rev-vdW-DF2 predicts that cyclo[CH2CH2CH2CH2CH2] adsorbed on Al-terminated D023-ZrAl3(110) has a r_max(C–C), adsorbate-internal bonds of 1.55 Å.

rev-vdW-DF2 gives Cu(CH3N(CH3)CH2C(CH3)O)(dmap) adsorbed on Al/Cu-terminated η2-CuAl(001) (axes b < c < a) (dmap: 1-dimethylamino-2-propoxide) a r_max(C–C), adsorbate-internal bonds of 1.55 Å, a r(Cu–O) within the adsorbate of 2.21 Å, a r_max(C–O), adsorbate-internal bonds of 1.45 Å, a r_max(C–N), adsorbate-internal bonds of 1.50 Å and a r(Cu–N) within the adsorbate of 2.17 Å.

rev-vdW-DF2 gives HfH(cyclo[CCHCHCHCH])Cl adsorbed on Hf/N-terminated HfN(100) a r_max(C–C), adsorbate-internal bonds of 1.46 Å, a r(Hf–Cl) within the adsorbate of 2.47 Å and a r(Hf–H) within the adsorbate of 1.93 Å.

rev-vdW-DF2 gives Ir(EtCp)(cod) adsorbed on Ir(111) precovered with 3.7 CO per nm² (1.61 nm² cell, cod: 1,5-cyclooctadiene) a r_max(C–C), adsorbate-internal bonds of 1.54 Å, a r_max(Ir–C), adsorbate-internal bonds of 2.28 Å and a r(C–H) within the adsorbate of 1.14 Å.